According to r²SCAN, the (20-21) surface of C14 WBe2 has an E_surf of 3.49 J/m².

At the r²SCAN level, the (101) surface of MoTc4BeSi2 (I4/mcm) shows an E_surf of 2.42 J/m².